compound  case  method  remark  result
α-cristobalite SiO2(101) surface with 4.9 single silanol groups per nm²  band of the O-H stretch of hydrogen-bonded OH bonded to Si (the higher in wavenumber of 2 such; one mode per cell) at the reacting site after the step O-Ru(C5H5)(CO)2* + H2O → O-Ru(OH)(CO)2* + CpH (earlier: RuCpEt(CO)2 binds at O-H and loses Et as C2H6), slab model with a cell area of 1.6 nm²  rev-vdW-DF2  not checked against measurements; the product may have lower forms  infrared intensity (per cell, field normal to the surface) 0.1 km/mol
monoclinic HfO2  Cu interstitial neighboring Sn on the Hf site, charge 0, spin 1/2, about C1 symmetry, nucleus: Hf with 7 O at 2.02 to 2.26 Å, 3.91 Å from the atom with the most spin  HSE06  hardly checked against measurements for such a metal; this charge is never the stable one; the isotropic part lacks core polarization  isotropic ¹⁷⁷Hf hyperfine coupling a 7.63 MHz; axial ¹⁷⁷Hf hyperfine coupling b (A∥ = a + 2b) 0.87 MHz